DFT results

Formula & Case & Functional & Remark & Harmonic vibrational frequency [cm⁻¹] & ν̃_harm with H replaced by ²H [cm⁻¹] \\
\hline
α-cristobalite SiO$_{2}$(101) with a single-silanol density of 4.9 nm⁻² & band of the scissor of CH2 bonded to C and O (one mode per cell) at the reacting site after the step O-H* + SiMe3(OEt) → O-SiMe2(OEt)* + CH4, 1.6 nm² cell & r²SCAN+rVV10 & such values missed their lab check in r2SCAN+rVV10; the product may have lower forms & 1504 & 1111 \\